Calculated properties

Compound  Space group  Case  Functional  Remark  Result
titanium diselenide (TiSe2)  -  (001)-oriented film, roughly 8 Å in thickness, outermost Se sites occupied by S  HSE06  -  calculated band gap 0.6 eV
wolframite-type indium vanadate  P2/c, no. 13  Al atom occupying an In lattice site (Al_In), sublattice concentration 1/4  r2SCAN+rVV10  -  substitution energy -2.8 eV
tetragonal PdPt3Hf2  P4mm, no. 99  -  PBEsol  -  density of states within about 0.2 eV of the Fermi level 0.578 states/eV per atom; shear modulus (Hill average) 45.89 GPa; Young's modulus (Hill average) 128.1 GPa; elastic constant C11 230.8 GPa; elastic constant C12 219.6 GPa; elastic constant C13 157.1 GPa
triclinic Zr4Hf3CN6  P1, no. 1  O atom occupying a N lattice site (O_N) (site 1 of 6), sublattice concentration 1/12  r²SCAN  -  substitution energy -1.2 eV
cubic CoTi  Pm-3m, no. 221  Ge atom occupying a Co lattice site (Ge_Co), sublattice concentration 1/16  PBEsol  doubtful  lattice constant a 2.952 Å; mean distance from the doped site to its 8 nearest neighbours 2.628 Å; change in volume per atom 1.204 %
hexagonal SnAt2  P6_3mc, no. 186  2D slab, 3L  LDA  -  mean electron effective mass 0.16 m_e
monoclinic Hg5S3Se2  C2, no. 5  (100) surface plane, 18.9-Å-thick slab  r²SCAN  doubtful: it includes the strain energy of another functional's geometry  surface energy 0.3 J/m2
SnGe9  Imm2  neutral Ge vacancy (site 5 of 5), 30-atom cell  PBEsol  doubtful: it relaxed to a cell whose proportions differ from the given one's by over 8%  density of states within about 0.4 eV of the Fermi level 0.257 states/eV per atom
orthorhombic SnAuCa4N2  Amm2, no. 38  -  HSE06  doubtful: it includes the strain energy of another functional's geometry  formation energy -0.7 eV/atom
trigonal AlGa2NP2  P3m1, no. 156  -  r²SCAN  -  formation energy -0.4 eV/atom
monoclinic Y6C3BrCl5  Cm, no. 8  -  r2SCAN+D3(BJ)  doubtful  mean electron effective mass 0.57 m_e
Ba5Ca  P4/mmm  (110) surface, 10.3 Å film  vdW-DF2  doubtful: it includes the strain energy of another functional's geometry  surface energy 0.3 J/m2
orthorhombic RbC  Pnma, no. 62  neutral missing C atom (v_C) (5-fold site), 32-atom simulation cell  PBEsol  doubtful: two programs disagree under PBEsol  largest spin moment on one atom 1.517 μB
cubic barium hexafluorostannate (BaSnF6)  Fm-3m, no. 225  (001) surface plane, 4.5-Å-thick slab  HSE06  -  mean distance to the nearest neighbour 2.050 Å; distance between the film's outermost nuclei 3.841 Å; shortest distance between two atoms 1.920 Å
tetragonal Zn4NiRh3  P4/mmm, no. 123  Au atom occupying a Rh lattice site (Au_Rh) (8-fold site), sublattice concentration 1/12  r²SCAN  doubtful  density of states within about 0.4 eV of the Fermi level 0.474 states/eV per atom
monoclinic BiSnAu2In  C2/m, no. 12  (001) surface plane, 8.1-Å-thick slab  r²SCAN  -  surface energy 0.4 J/m2
Cd4Zn2S5Se  P3m1  Au substituting for Cd (site 1 of 4), 1 in 12  MN12-SX  doubtful: the run may have ended in a false, metastable or unconverged electronic or spin state  calculated widest gap near the Fermi level 1.039 eV; net spin moment of the cell 0.000 μB; largest spin moment on one atom 0.001 μB
tetragonal RuCaO4  I4_1/amd, no. 141  neutral Ca self-interstitial (Ca_i), 48-atom simulation cell  HSE06  -  calculated widest gap near the Fermi level 1.520 eV; calculated gap between filled and empty levels 1.520 eV; net spin moment of the cell 0.000 μB; largest spin moment on one atom 0.920 μB
Ruddlesden–Popper Ti2Sr3O7  -  Na atom occupying a Sr lattice site (Na_Sr) (12-fold site), sublattice concentration 1/6  PBEsol  -  substitution energy 4.7 eV
Pd2NiTe6  P-31m  -  PET-OMat-S (machine-learned potential)  -  bulk modulus 54 GPa
Ba2CuWO6  I4/mmm  N substituting for O (5-fold site), 1 in 24  r²SCAN  -  net spin moment of the cell 4.994 μB; largest spin moment on one atom 0.797 μB
rhombohedral WTa3C3  R3m, no. 160  -  HISS  -  density of states within about 0.2 eV of the Fermi level 0.392 states/eV per atom
tetragonal Hf5C4N  I4/m, no. 87  -  PET-OMat-S (machine-learned potential)  -  elastic constant C44 166.8 GPa; Poisson's ratio (Hill average) 0.203; longitudinal speed of sound in a polycrystal 6.133 km/s; transverse speed of sound in a polycrystal 3.746 km/s; elastic Debye temperature 532.6 K
orthorhombic ZnCd2Se3  Imm2, no. 44  (010) surface plane, 18.9-Å-thick slab  LDA  -  electron affinity 4.9 eV